Computed values

Within a thermal average over PBEsol's bands (fitted to HSE06's, with spin-orbit coupling), zincblende AgI (carriers: holes) is found to have a holes' conductivity mass on HSE06's bands of 0.742 mₑ.
Within a thermal average over PBEsol's bands (fitted to HSE06's, with spin-orbit coupling), Br$_{5}$Ca$_{4}$Sb in Cmmm (carriers: holes) is found to have a holes' conductivity mass on HSE06's bands of 0.643 mₑ.
chalcopyrite In$_{0.5}$Ga$_{0.5}$P (carriers: holes) was studied in a thermal average over PBEsol's bands (fitted to HSE06's, with spin-orbit coupling), where its holes' conductivity mass on HSE06's bands equals 0.538 mₑ.
Within a thermal average over PBEsol's bands (fitted to HSE06's, with spin-orbit coupling), 3C-CSi in F$\bar{4}$3m (remark: not converged) is found to have a holes' conductivity mass on HSE06's bands of 0.737 mₑ.
Within a thermal average over PBEsol's bands (fitted to HSE06's, with spin-orbit coupling), CdTe is found to have a holes' conductivity mass on HSE06's bands of 0.534 mₑ.
Within a thermal average over PBEsol's bands (fitted to HSE06's, with spin-orbit coupling), ordered W$_{0.5}$Mo$_{0.5}$TeSe in P$\bar{6}$m2 (carriers: holes) is found to have a holes' conductivity mass on HSE06's bands of 1.023 mₑ.
Within a thermal average over PBEsol's bands (fitted to HSE06's), 2H-LiSe$_{2}$Ta in P6$_{3}$/mmc (carriers: holes) is found to have a holes' conductivity mass on HSE06's bands of 0.628 mₑ.
ZnAs2 in P21/c was studied in a thermal average over PBEsol's bands (fitted to HSE06's), where its holes' conductivity mass on HSE06's bands equals 0.349 mₑ.